Computed values

orthorhombic Ge3 Mo2 Si5 V2 (Amm2) was studied in RPBE, where its N(E) within ~0.4 eV of EF equals 0.359 states/eV per atom.
monoclinic Co3 Ge1 Ni5 Si3 (Pm) (applied [001]–[100] shear of +1.12%) was studied in LDA, where its N(E) within ~0.4 eV of EF equals 0.601 states/eV per atom, its elastic strain energy equals 0.288 meV per atom and its shear component of the stress tensor equals 0.805 GPa.
Within GGA-PBEsol, orthorhombic Co5 Fe6 Ni1 (Cmmm) (biaxial ε∥ = -1%, (001) plane) is found to have a N(E) within ~0.4 eV of EF of 0.946 states/eV per atom, a spin polarisation of the electronic states near the Fermi level of -65.77 %, a maximum spin magnetic moment on a single atom of 2.693 μ_B, an elastic strain energy of 1.100 meV per atom and an average in-plane stress (tensile positive) of -1.544 GPa.
Within GGA-PBE, MoNbTi2O8 (C2/m) is found to have a N(E) within ~0.4 eV of EF of 0.412 states/eV per atom, a spin polarisation of the electronic states near the Fermi level of 23.75 % and a maximum spin magnetic moment on a single atom of 1.125 μ_B.
cubic In (Pm-3m) was studied in LDA (VWN), where its N(E) within ~0.4 eV of EF equals 0.559 states/eV per atom.
Within GGA-PBE, monoclinic C1 Hf2 N6 Zr5 (Cm) is found to have a N(E) within ~0.4 eV of EF of 0.288 states/eV per atom.
Co3NiSi8 (C2/m) (+1% biaxial strain in the (001) plane, other dimensions held) was studied in GGA-PBE, where its N(E) within ~0.4 eV of EF equals 0.296 states/eV per atom, its elastic strain energy equals 3.080 meV per atom and its average in-plane stress (tensile positive) equals 3.700 GPa.
Within optB88-vdW, PdPt2Ni3Si6 (P4mm) is found to have a N(E) within ~0.4 eV of EF of 0.287 states/eV per atom.
Within PBE+D3(BJ), orthorhombic Mo1 Nb1 Re1 S8 W1 (Pmm2) (biaxially strained by +2% in the (010) plane, cell otherwise fixed) is found to have a N(E) within ~0.4 eV of EF of 0.344 states/eV per atom, an elastic strain energy of 9.294 meV per atom and an average in-plane stress (tensile positive) of 4.500 GPa.
cubic Cu1 Li1 S8 Ti4 (F-43m) (ε_[111] = -2%, uniaxial) was studied in GFN1-xTB (tight binding), where its N(E) within ~0.4 eV of EF equals 0.919 states/eV per atom, its elastic strain energy equals 1.789 meV per atom and its longitudinal stress in uniaxial tension (+) or compression (−) equals -1.733 GPa.
Within TPSS, TiVSi2 (Pmm2) is found to have a N(E) within ~0.4 eV of EF of 0.679 states/eV per atom.
CoNiSi4 (P4/nmm) (+5.4% shear strain between [001] and [100]) was studied in GGA-PBE, where its N(E) within ~0.4 eV of EF equals 0.208 states/eV per atom, its elastic strain energy equals 11.67 meV per atom and its shear component of the stress tensor equals 5.032 GPa.
cubic Cd1 Se4 V2 (Fd-3m) was studied in GGA-PBEsol, where its N(E) within ~0.4 eV of EF equals 0.829 states/eV per atom, its spin polarisation of the electronic states near the Fermi level equals 97.57 % and its maximum spin magnetic moment on a single atom equals 1.919 μ_B.
Within r²SCAN, tetragonal O2 V1 (I4/m) is found to have a N(E) within ~0.4 eV of EF of 0.398 states/eV per atom, a spin polarisation of the electronic states near the Fermi level of 99.94 % and a maximum spin magnetic moment on a single atom of 0.844 μ_B.
Within WC, monoclinic Mn1 Rh1 S4 (P21/c) (remark: doubtful) is found to have a N(E) within ~0.4 eV of EF of 0.167 states/eV per atom.
trigonal O1 Ti3 (P312) (biaxial ε∥ = +1%, (0001) plane) was studied in GFN1-xTB (tight binding), where its N(E) within ~0.4 eV of EF equals 2.667 states/eV per atom.